DFT results

Pb4Se3Te (Pmmm) was studied in PET-MAD-S 1.6 (machine-learned potential), where its enthalpy of formation equals -0.63 eV atom⁻¹.
MgScSe2 (P4/mmm) was studied in LDA, where its enthalpy of formation equals -1.45 eV atom⁻¹.
Within mBEEF, MgPd3Sc2 (P4/mmm) is found to have an enthalpy of formation of -0.97 eV atom⁻¹.
Within MACE-MPA-0+D3(BJ) (machine-learned potential), AsISe (P21/m) is found to have an enthalpy of formation of -0.37 eV atom⁻¹.
O5PTa (P4/nmm) was studied in r2SCAN+D3(BJ), where its enthalpy of formation equals -2.81 eV atom⁻¹.
Within r2SCAN+rVV10, TaCu2Al (P4/mmm) is found to have an enthalpy of formation of -0.12 eV atom⁻¹.
Within WC, CsP2RbZn2 (P-3m1) (remark: doubtful: it includes the strain energy of another functional's geometry) is found to have an enthalpy of formation of -0.42 eV atom⁻¹.
BBiO4Sr (C2/m) was studied in PBEsol, where its enthalpy of formation equals -2.25 eV atom⁻¹.
BrClNb (P3m1) was studied in RPA@r2SCAN (remark: doubtful: the cells may be in different spin or electronic states, so their differences needn't come from the stated change), where its enthalpy of formation equals -1.02 eV atom⁻¹.
Within r2SCAN+rVV10, Ru3Zn (P-6m2) (remark: doubtful: it includes the strain energy of another functional's geometry) is found to have an enthalpy of formation of -0.02 eV atom⁻¹.
Within rVV10, CdTe2Zn (P3m1) is found to have an enthalpy of formation of -0.16 eV atom⁻¹.
Within MS-PBEl, AlCu4W (Cmmm) is found to have an enthalpy of formation of 0.11 eV atom⁻¹.
Cd2Li2PSb (R3m) was studied in RPA@r2SCAN (remark: doubtful: it includes the strain energy of another functional's geometry), where its enthalpy of formation equals -0.47 eV atom⁻¹.
PdRuY2Zn (Imm2) was studied in PET-OMat-S (machine-learned potential), where its enthalpy of formation equals -0.59 eV atom⁻¹.
Within r2SCAN-L, Ge2PtS6 (C2/m) (remark: doubtful: it includes the strain energy of another functional's geometry) is found to have an enthalpy of formation of -0.37 eV atom⁻¹.
Within PBEsol, Hf3Nb5Ru4 (I4/mmm) is found to have an enthalpy of formation of -0.24 eV atom⁻¹.
Within SevenNet-l3i5 (machine-learned potential), Mg2PtRhCu4 (I4/mmm) is found to have an enthalpy of formation of -0.28 eV atom⁻¹.
NbTiSSe3 (P3m1) was studied in rVV10, where its enthalpy of formation equals -0.96 eV atom⁻¹.
Within r2SCAN+rVV10, Br6KV (C2/m) (remark: doubtful: it includes the strain energy of another functional's geometry) is found to have an enthalpy of formation of -1.24 eV atom⁻¹.
Within MACE-MPA-0+D3(BJ) (machine-learned potential), CdSe4Zn3 (P-43m) is found to have an enthalpy of formation of -0.65 eV atom⁻¹.
Within N12, CuInI4 (I-4) (remark: doubtful: it relaxed to a cell whose proportions differ from the given one's by over 8%) is found to have an enthalpy of formation of -0.42 eV atom⁻¹.
Within PBEsol, CoGaNi2 (P4/mmm) is found to have an enthalpy of formation of -0.21 eV atom⁻¹.
Cd2OS (Cm) was studied in r2SCAN, where its enthalpy of formation equals -0.96 eV atom⁻¹.
GaMgS4Sc (Imma) was studied in LDA (remark: doubtful: it includes the strain energy of another functional's geometry), where its enthalpy of formation equals -1.44 eV atom⁻¹.